Computed values

| Formula | Symmetry | System | Theory | D(E) averaged from about 0.4 eV below to about 0.4 eV above E_F [states/eV per atom] |
|---|---|---|---|---|
| TiV2Ir | F-43m | Cr substituting for V (next to 4 Ti and 4 V), 1 in 16 | DFT (PBEsol) | 0.752 |
| tantalum monoboride | Cmcm, orthorhombic | hafnium at the tantalum position, 1 out of 14 | HISS+SOC | 0.130 |